When the gas-phase reaction HfI4 + Si(OOH)(OSiH3)3 → Hf(OOSi(OSiH3)3)I3 + HI (second reactant: a molecular model of a hydroperoxide; surface modeled: silica) is calculated with PBE0-D3(BJ)//ωB97X-D3(BJ) (remark: not checked against measurements; another of the model's groups binds in the highest saddle, which may lie too low), the 298 K activation enthalpy for the singlet channel measured from the separated-reactant asymptote is -26.7 kJ/mol.

When off-center Cl_Nb in niobium disilicide (P6₂22) is calculated with RPBE + defect scattering theory (remark: not checked against measurements), the direction-averaged residual resistivity per atomic percent in the dilute limit is 69.8 μΩ cm per at.%.

When the Hᵢ-N_O associate in baddeleyite-type hafnium oxide (at the O site with 4 Hf neighbors (average distance 2.20 Å), spin moment 1 μB in the -1 charge state and 0 μB in the -2 charge state, with the -1 charge state in a metastable structure) is calculated with r²SCAN (remark: one charge is never the lowest (negative U); the pair isn't bound at some charges; such values missed their lab check), the E(q = -1, Req of q = -2) − E(q = -1, Req of q = -1) is 1.48 eV, the Huang-Rhys parameter for charge state -1, from the relaxed geometry of charge state -2 is 45, the effective harmonic phonon energy of the q = -1 potential energy curve in the -1/-2 configuration coordinate diagram is 28 meV, the E(q = -2, Req of q = -1) − E(q = -2, Req of q = -2) is 1.92 eV, the Huang-Rhys parameter for charge state -2, from the relaxed geometry of charge state -1 is 47 and the effective harmonic phonon energy of the q = -2 potential energy curve in the -1/-2 configuration coordinate diagram is 37 meV.

We ran HSE06 on a-Ga₂O₃:H_i (sample average, EF set to the CBM, μ = ½E(H₂)) (remark: a learned potential made the glass; the activation energy is too high, to judge by measurements) and found that its combined formation (lowest) and long-range migration energy, E_f + Eb, in the +1 charge state is 1.18 eV.

We ran rev-vdW-DF2 on atomic F adsorbed on Si-terminated IrSi(011) (axes b < a < c) precovered with 5.7 F per nm² (1.57 nm² cell) (remark: the surface itself rearranges; an adsorbed state may be short-lived) and found that its adsorbate net charge from Bader charge analysis is -0.83 e, its adsorption-induced work function change is 0.10 eV and its maximum harmonic vibrational wavenumber of the adsorbate is 652 cm^-1.

We ran HSE06 on the V_O-Ge_Zr associate in monoclinic zirconia (ground-state configuration in each charge state) (remark: not checked against measurements) and found that its relaxation volume ΔV_rel of the +2 charge state, Fermi energy at the valence band edge is -2.2 Å3, its relaxation volume at charge +2, Fermi level at the bottom of the conduction band is -3.4 Å3, its strain derivative of the defect formation energy, dE_f/dε, for biaxial tension in the (001) plane, q = +2, EF at the VBM is 172 meV/% and its formation energy strain slope, uniaxial tension ∥ [100], q = +2, EF − E_VBM = 0 is 79 meV/%.

When a wurtzite AlN(0001) capacitor with N-terminated WN(0001) electrodes under short-circuit boundary conditions (8-cation-layer film, WN electrodes (NiAs structure) strained to the film's lattice, monodomain, sharp interfaces) is calculated with PBEsol with a finer k-mesh on r²SCAN+rVV10 geometries (remark: the same calculation in HSE06 missed its lab check; an electrode reconstructed; sensitive to spin), the Schottky barrier for electrons ΦBn (P away from the contact) is 3.41 eV, the electron barrier height for polarization directed toward the interface is 3.49 eV, the Φp (P pointing away from the interface) is 0.81 eV and the Φp (P pointing toward the interface) is 0.73 eV.

When the reaction SiH3(NiPr2) → SiH2(NiPr2)* + H* (SiH3(NiPr2) = (diisopropylamino)silane) on clean Ru(0001) (A = 1.01 nm², P = 10 Pa) is calculated with transition-state theory on optB88-vdW//r²SCAN+rVV10 (remark: r2SCAN+rVV10 missed its lab check on sticking probabilities; a lower, reacted state exists; an upper limit; no saddle was found; other bonds change too), the log10(r_net / s⁻¹) per site at 150 °C, competing reactions neglected is 4.3, the log10(r_net / s⁻¹) per site at 250 °C, competing reactions neglected is 4.3, the log10(r_net / s⁻¹) per site at 350 °C, competing reactions neglected is 4.3 and the log10(r_net / s⁻¹) per site at 450 °C, competing reactions neglected is 4.2.